Calculated properties

We ran r2SCAN on triclinic Ba3Pb2SbO9 (P-1) and found that its ΔEf is -2.09 eV per atom. We ran r2SCAN on monoclinic NiAg2Au8 (C2/m) and found that its ΔEf is 0.00 eV per atom. We ran r2SCAN on Ra3Bi2MgO9 (P-3m1) and found that its ΔEf is -2.11 eV per atom. We ran r2SCAN on orthorhombic Ca2GaSi3 (Imm2) and found that its ΔEf is -0.47 eV per atom. When cubic LiRuIn2 (Fm-3m) is calculated with r2SCAN, the ΔEf is -0.21 eV per atom. When C18H24Br4I2S8 (C2/m) is calculated with r2SCAN+rVV10, the ΔEf is -0.06 eV per atom. When Tl4CaCd3F12 (Im-3m) is calculated with r2SCAN, the ΔEf is -2.50 eV per atom. When orthorhombic AgCuI2 (Pmn2_1) is calculated with r2SCAN+rVV10, the ΔEf is -0.20 eV per atom. When cubic Na6Au7Cd16 (Fm-3m) is calculated with r2SCAN, the ΔEf is -0.26 eV per atom. We ran r2SCAN+U on Fe38O39 (P-1) and found that its ΔEf is -1.44 eV per atom. We ran r2SCAN on orthorhombic ordered SrMg0.5Zn1.5 (Fmmm) and found that its ΔEf is -0.15 eV per atom. We ran r2SCAN+U on trigonal K3TlCo2F9 (P-3m1) and found that its ΔEf is -2.54 eV per atom.